| crystal | system | method | remark | reaction enthalpy at 298 K [eV] |
|---|---|---|---|---|
| reaction MoI4(g) + SiH4(g) → Mo(s) + SiI4(g) + 2 H2(g) | - | CCSD(T) with measured sublimation enthalpies | - | -2.49 |
| the reaction Ru(cymene)(tmm)(g) + 28 N2O(g) → Ru(s) + 14 CO2(g) + 10 H2(g) + 28 N2(g) | cymene: p-cymene, tmm: trimethylenemethane | ωB97M(2) with measured sublimation enthalpies | the same calculation in ωB97M-V missed its lab check | -82.03 |
| the reaction Rh(Me-amd)(CO)2(g) + 5/2 O3(g) → Rh(s) + CH3NC(CH3)NCH2(g) + 2 CO2(g) + 5/2 O2(g) + 1/2 H2O(g) | Me-amd: N,N'-dimethylacetamidinate | ωB97M(2) with measured sublimation enthalpies | the same calculation in ωB97M-V missed its lab check | -9.87 |